Task: estimate the PBEsol ΔSCF on r2SCAN+rVV10 geometries result for a Cl atom (in ClSi; bonded to Si) of reacted SiCl2 (split into ClSi (on Ni and Si) and Cl (on Si)) on pristine NiSi(010) in the Pnma setting with b as the smallest lattice parameter (coverage 0.89 per nm²) (remark: its lab check passed, but had no case like this; the thin slab distorts; the surface is metastable, as it has a lower form; other products may be lower).
Answer: binding energy of the Cl 2p3/2 photoemission line (zero at the Fermi level, calibrated using one measured line) 198.55 eV

Task: estimate the r2SCAN + Boltzmann transport with a constant relaxation time result for ThSi2-type yttrium disilicide (r2SCAN structure) (remark: this method missed its lab check on Hall coefficients for a constant mean free path).
Answer: ordinary Hall effect (OHE) coefficient in a weak a-axis magnetic field at 295 K (negative for electrons) -0.243 ×10⁻¹⁰ m³/C, RH (ordinary, B → 0, B ∥ c, T = 295 K, negative if electron-like) -3.55 ×10⁻¹⁰ m³/C and orientation-averaged normal Hall coefficient at 295 K (low field, negative for n-type conduction) -1.34 ×10⁻¹⁰ m³/C

Task: estimate the GGA-PBEsol result for polar orthorhombic (Pca21) HfO2 with Y on 12.5% of the cation sites, Ge on 6.25% of the cation sites and compensating vacancies on 3.12% of the O sites (stress-free, one quasi-random Hf26Y4Ge2O62 cell) (remark: not checked against measurements).
Answer: a-axis lattice parameter 5.226 angstrom, b-axis lattice parameter 5.063 angstrom and unit-cell parameter c 5.091 angstrom

Q: What does r2SCAN+rVV10 give for a wurtzite-phase Zn0.67Mg0.33O(0001) layer between two platinum (111) contacts held at the same potential (8 cation planes thick, ordered alloy with zigzag chains of the rarer cation, fcc Pt strained to fit the film, abrupt single-domain model) (remark: the same calculation in HSE06 missed its lab check)?
A: The n-type SBH (polarization away from the interface) is 0.46 eV, the Φn (P pointing toward the interface) is 1.04 eV, the φBp at the interface where P points from the electrode into the film is 1.68 eV and the Φp (P pointing toward the interface) is 1.09 eV.

Task: estimate the HSE06 on r2SCAN+rVV10 geometries result for wz-Al0.67Sc0.33N with a cation-site In concentration of 2.08% (stress-free, one quasi-random Al31Sc16InN48 cell, uniform polarization reversal through the layered hexagonal structure).
Answer: computed E_gap (at the transition state) 2.94 eV

Task: estimate the transition-state theory on r2SCAN+rVV10 result for the reaction Si-O + H2 → Si-H + H-O of one molecule with one Si-O bond in HfSiO4 (amorphous) (at one 1.59 Å bond picked for a low transition state, with the attacked Si bonded to 4 O, and the leaving O to 1 Si and 1 Hf at an angle of 103° to the bond) (remark: not checked against measurements; a learned potential made the glass; the search is unsure in glasses with a metal; the attacked bond doesn't fully break; no tunnelling or back reaction).
Answer: common logarithm of the rate constant in s⁻¹ at T = 400 °C, given a molecule neighboring the bond 0.1, lg r at 400 °C (reaction frequency r per bond in s⁻¹, gas uptake equilibrated at 1 bar) -5.6, common logarithm of the rate constant in s⁻¹ at T = 900 °C, given a molecule neighboring the bond 4.8 and lg r at 900 °C (reaction frequency r per bond in s⁻¹, gas uptake equilibrated at 1 bar) -0.4

Q: What does PBEsol on r2SCAN+rVV10 geometries give for TiO2:Si (rutile, 1 Si_Ti in 8 f.u.) ((110) film at -2% biaxial strain, space group C2/m, the ideal rutile cell's axes a ≤ b) (remark: this method missed its lab check; for one orientation of the dopants)?
A: The optical dielectric constant ε_opt (E ∥ a) is 6.39, the high-frequency dielectric constant along b is 6.39 and the clamped-ion dielectric constant in the c direction is 7.69.

Task: estimate the transition-state theory on rev-vdW-DF2//r2SCAN+rVV10 result for bis(cyclopentadienyl)dihydridomolybdenum adsorbed on a full inhibitor layer of acetylacetone (enol) (bound by Hacac → C5H7O2* + ½ H2; 3.3 per nm²), less one molecule per cell, on bare Mo(110) (1.54 nm² cell, gas at 10 Pa) (remark: not checked against measurements; with estimated vibrations).
Answer: lg θeq for molecular adsorption at 250 °C, with no reactions considered -7.3